Computed values

- GaCo$_{5}$ (C2/m): PBEsol+DMFT maximum dynamically screened moment of a d shell in the paramagnetic state 0.813 Bohr magnetons, largest instantaneous d-shell magnetic moment 1.617 Bohr magnetons, ratio of the quasiparticle effective mass to the band mass 2.334
- Sn$_{2}$NiFeV$_{2}$ (I-42d), (110) facet, 6.1 Å thin film: PBEsol+DMFT maximum dynamically screened moment of a d shell in the paramagnetic state 1.961 Bohr magnetons, largest instantaneous d-shell magnetic moment 2.644 Bohr magnetons, ratio of the quasiparticle effective mass to the band mass 2.042
- beta-ferrous sulfate, Ga$_\text{Fe}$, 1 out of 8: PBEsol+DMFT maximum dynamically screened moment of a d shell in the paramagnetic state 3.884 Bohr magnetons, largest instantaneous d-shell magnetic moment 3.901 Bohr magnetons
- NbIrCo4 (F-43m), neutral Ir vacancy, 24-atom cell: PBEsol+DMFT maximum dynamically screened moment of a d shell in the paramagnetic state 0.596 Bohr magnetons, largest instantaneous d-shell magnetic moment 1.747 Bohr magnetons
- Ga$_{3}$FeMg$_{2}$ (P6$_{3}$/mmc): PBEsol+DMFT maximum dynamically screened moment of a d shell in the paramagnetic state 0.937 Bohr magnetons, largest instantaneous d-shell magnetic moment 1.944 Bohr magnetons
- Rh$_{2}$PtCdO$_{6}$ (Cmmm), N$_\text{O}$ (2-fold site), 1 out of 24: PBEsol+DMFT maximum dynamically screened moment of a d shell in the paramagnetic state 0.245 Bohr magnetons, largest instantaneous d-shell magnetic moment 1.349 Bohr magnetons
- PdCo$_{4}$Se$_{8}$ (I-4m2): PBEsol+DMFT maximum dynamically screened moment of a d shell in the paramagnetic state 0.074 Bohr magnetons, largest instantaneous d-shell magnetic moment 1.371 Bohr magnetons
- CoRuY$_{2}$ (P4/mmm): PBEsol+DMFT maximum dynamically screened moment of a d shell in the paramagnetic state 0.394 Bohr magnetons, largest instantaneous d-shell magnetic moment 1.485 Bohr magnetons
- AlCoGe (P4/nmm), Pb$_\text{Ge}$, 1 out of 8: PBEsol+DMFT maximum dynamically screened moment of a d shell in the paramagnetic state 0.296 Bohr magnetons, largest instantaneous d-shell magnetic moment 1.360 Bohr magnetons
- Mo$_{2}$SSe$_{2}$Te (P-6m2), neutral V$_\text{S}$, supercell of 36 atoms: PBEsol+DMFT maximum dynamically screened moment of a d shell in the paramagnetic state 0.408 Bohr magnetons, largest instantaneous d-shell magnetic moment 1.821 Bohr magnetons
- tetracobalt nitride (Pm-3m), Ni$_\text{Co}$ (12-fold site), 1 out of 32: PBEsol+DMFT maximum dynamically screened moment of a d shell in the paramagnetic state 1.735 Bohr magnetons, largest instantaneous d-shell magnetic moment 1.914 Bohr magnetons
- ScInMnSe3 (Cmcm), (110) surface, 11.1 Å film: PBEsol+DMFT (remark: not the ground state) maximum dynamically screened moment of a d shell in the paramagnetic state 4.250 Bohr magnetons, largest instantaneous d-shell magnetic moment 4.316 Bohr magnetons